Calculated properties

Compound	Symmetry	System	Functional	Remark	Result	observed
SnO₂	No. 137	-	PBEsol+SOC	-	calculated energy band gap 1.05 eV	SnO2 (P42/mnm): band gap 3.6 eV (0 K)
HfSiO₄	No. 115	at 20 GPa	SCAN	-	calculated direct gap E_g,dir 3.500 eV	-
YScAlN₃	No. 12	-	SCAN	doubtful: it includes the strain energy of another functional's geometry	ΔH_f -1.73 eV/atom	-
Si₆Ge₃CSn₂	No. 1	+3% biaxial strain in the (010) plane, other dimensions held	PET-MAD-S 1.6 (machine-learned potential)	-	energy relative to the unstrained structure 21.74 meV per atom; avg. in-plane stress (+ = tension) 5.243 GPa	-